Formula & Case & Functional & Remark & Thermodynamic transition level ε(0/-1) relative to the 4H-SiC valence band maximum [eV] & 0/-1 ionization level below the CBM of 4H-SiC [eV] & E$_{t}$ − E$_{v}$ (0/-1), a-SiO$_{2}$ [eV] & Conduction band minimum of amorphous SiO$_{2}$ minus the (0/-1) charge transition level [eV] \\
\hline
a C dangling bond (backed by three C, a C on a Si site of the top layer) near the interface of SiO2 on the polar faces of 4H-SiC (model 4) & 1.1 Å into the 4H-SiC from interface 1, the Si face, (0001), of 4H-SiC against SiO2 & HSE06 hybrid DFT & one site in one model; one charge is only metastable; this method failed its lab check & 3.35 & -0.22 & 5.87 & 1.60 \\